formula & space group & functional & result \\
\hline
Pd2Ag5Au2 & P-1 & r2SCAN meta-GGA & electric field gradient V$_{zz}$ at Au 3.28 ×10²¹ V/m²; η of the EFG at Au 0.44 \\
Au$_6$In & R$\bar{3}$ & r2SCAN meta-GGA & electric field gradient V$_{zz}$ at Au -5.88 ×10²¹ V/m²; η of the EFG at Au 0.86; absolute value of the nuclear quadrupole coupling constant of gold 77.7 MHz; frequency of the uppermost Au NQR line 43.4 MHz \\
AuCaGa$_2$Pd & P4/nmm & r2SCAN meta-GGA & electric field gradient V$_{zz}$ at Au -7.30 ×10²¹ V/m²; η of the EFG at Au 0.00; absolute value of the nuclear quadrupole coupling constant of gold 96.6 MHz; frequency of the uppermost Au NQR line 48.3 MHz \\
YIr3Al2 & P6/mmm & r2SCAN meta-GGA & electric field gradient V$_{zz}$ at Ir 23.6 ×10²¹ V/m²; η of the EFG at Ir 0.78; absolute value of the nuclear quadrupole coupling constant of iridium 466 MHz; frequency of the uppermost Ir NQR line 256 MHz \\
CoPt6Ga & P4/mmm & r2SCAN meta-GGA & electric field gradient V$_{zz}$ at Ga 0.11 ×10²¹ V/m² \\
La5IrS4 & I4/mmm & r2SCAN+rVV10 & electric field gradient V$_{zz}$ at Ir 25.4 ×10²¹ V/m²; η of the EFG at Ir 0.00; absolute value of the nuclear quadrupole coupling constant of iridium 501 MHz; frequency of the uppermost Ir NQR line 251 MHz \\
Ge$_4$LaPt$_2$Y & Immm & r2SCAN meta-GGA & electric field gradient V$_{zz}$ at Pt -7.24 ×10²¹ V/m²; η of the EFG at Pt 0.73 \\
LaPdPtSi & P4/nmm & r2SCAN meta-GGA & electric field gradient V$_{zz}$ at Si 0.16 ×10²¹ V/m² \\